With transition-state theory on optB88-vdW//r²SCAN+rVV10, we obtain for Mo(CO)6 adsorbed on a full inhibitor layer of methanethiol (bound by MeSH → CH3S* + ½ H2; 6.2 per nm²), less one molecule per cell, on bare TiN(100) (1.78 nm² cell, gas at 10 Pa) (remark: not checked against measurements; with estimated vibrations) a common logarithm of the fraction of sites occupied by the intact molecule at equilibrium at 250 °C, disregarding reactions of -8.6.

Calculations on bis(cyclopentadienyl)dimethylhafnium adsorbed on a full inhibitor layer of 3-hexyne (bound by hexyne → C6H9* + ½ H2; 3.2 per nm²), less one molecule per cell, on bare Ru(0001) (1.57 nm² cell, gas at 10 Pa) with transition-state theory on optB88-vdW//r²SCAN+rVV10 (remark: not checked against measurements; with estimated vibrations) yield a common logarithm of the fraction of sites occupied by the intact molecule at equilibrium at 250 °C, disregarding reactions of -7.8.

With transition-state theory on optB88-vdW//r²SCAN+rVV10, we obtain for trihydrido(trimethylamine)aluminium adsorbed on a full inhibitor layer of (dimethylamino)trimethylsilane (bound by SiMe3(NMe2) + H* → SiC3H9* + C2H7N; 2.8 per nm²) on amorphous SiO2 surface with an OH density of 4.1 nm⁻² (10 Pa gas pressure, 1.45 nm² cell) (remark: not checked against measurements; one patch of a glass that a learned potential made; the slab has a lower form; with estimated vibrations) a common logarithm of the fraction of sites occupied by the intact molecule at equilibrium at 250 °C, disregarding reactions of -7.3.

Calculations on tetrakis(dimethylamido)hafnium adsorbed on a full inhibitor layer of HCOOH (bound by HCOOH + OH* → CHO2* + H2O; 6.7 per nm²), less one molecule per cell, on amorphous HfO2 surface with an OH density of 6.7 nm⁻² (10 Pa gas pressure, 1.19 nm² cell) with transition-state theory on r²SCAN+rVV10 (remark: not checked against measurements; one patch of a glass that a learned potential made; with estimated vibrations) yield a common logarithm of the fraction of sites occupied by the intact molecule at equilibrium at 250 °C, disregarding reactions of -8.4.

With transition-state theory on optB88-vdW//r²SCAN+rVV10, we obtain for (tert-butylimido)tris(dimethylamido)tantalum adsorbed on a full inhibitor layer of butanethiol (bound by BuSH → C4H9S* + ½ H2; 6.1 per nm²), less one molecule per cell, on bare W(110) (1.48 nm² cell, gas at 10 Pa) (remark: not checked against measurements; the reference layer relaxed to a lower form; with estimated vibrations) a common logarithm of the fraction of sites occupied by the intact molecule at equilibrium at 250 °C, disregarding reactions of -7.4.

Calculations on tris(dimethylamino)silane adsorbed on a full inhibitor layer of butanethiol (bound by BuSH → C4H9S* + ½ H2; 6.1 per nm²), less one molecule per cell, on clean Cu(111) (10 Pa gas pressure, 1.48 nm² cell) with transition-state theory on r²SCAN+rVV10 (remark: not checked against measurements; with estimated vibrations) yield a common logarithm of the fraction of sites occupied by the intact molecule at equilibrium at 250 °C, disregarding reactions of -10.3.